Q: What does PET-OMat-S (machine-learned potential) give for TaVC₂ (space group #123)?
A: The shear modulus (VRH average) is 190.3 GPa, the isotropic Young's modulus in the Voigt–Reuss–Hill (VRH) scheme is 471.1 GPa, the single-crystal elastic constant C11 is 551.3 GPa, the single-crystal elastic constant C12 is 208.9 GPa, the single-crystal elastic constant C13 is 136.1 GPa and the single-crystal elastic constant C33 is 630.3 GPa.